Computed values

1. Re2Al (I4/mmm), interstitial Al: r2SCAN (remark: not checked against measurements; a lower path may exist) pressure derivative of the migration enthalpy, ∂H_m/∂p, for jumps within the basal plane 1.3 Å3, Vineyard attempt frequency in the basal plane 3.8 THz, unstable-mode frequency (magnitude) at the saddle point for a jump in the ab plane 2.1 THz